Calculated properties

rVV10 predicts that Ge$_{2}$Ga$_{2}$Te$_{5}$ (P$\bar{3}$m1, #164) (pressurized to 1 GPa) has a unit-cell parameter a of 4.173 Å, a lattice constant c of 16.60 Å, a D$_{calc}$ of 6.120 g/cm3, an average nearest-neighbour interatomic distance of 2.872 Å, a shortest Ge–neighbor distance in the first coordination shell of 2.932 Å and a longest Ge–neighbour distance in the first coordination sphere of 3.016 Å.

r2SCAN+rVV10 predicts that Ge$_{2}$VSbTe$_{5}$ (P3m1, #156) has a net spin moment of 0.24 μB/atom.